LuSeF (P4/nmm) / SCAN+rVV10 / formation energy -3.04 eV per atom
BaAgAl2Si (Imm2) / r2SCAN / bulk resistivity at room temperature 24.1 μΩ cm
RhCo3Pt2 (P2/m) / AM05 / net magnetic moment μ 1.14 μB per atom
CuAlSnSe4 (I-4) / HSE06 / lattice constant a 5.661 angstrom / c-axis lattice parameter 11.11 angstrom / density ρ 4.900 g/cm3 / mean nearest-neighbor separation 2.435 angstrom
ZrTiZn (P4/nmm) / PBEsol / volume per atom 17.6 A^3/atom
zinc-blende aluminium phosphide (F-43m), +2% [110] uniaxial strain, lateral dimensions fixed / mTASK / theoretical minimum direct band gap 4.968 eV; vs observed: unstrained AlP (F-43m): smallest direct gap = 3.62 eV
AlInGa2P3As (Cm) / HSE06 / density ρ 4.190 g/cm3 / mean nearest-neighbor separation 2.400 angstrom / lattice constant a 7.947 angstrom / cell length b 7.958 angstrom / c-axis lattice parameter 6.881 angstrom / β (conventional cell) 125.1 deg
BaSrFeTaO6 (F-43m) / HSE06 (remark: not the ground state) / frequency of the highest optical mode at Γ in the computed cell 841.6 1/cm / largest on-site spin moment 4.204 μ_B / alloy formation enthalpy from the Fm-3m parent compounds Ba2FeTaO6 and Sr2FeTaO6 5.443 meV atom⁻¹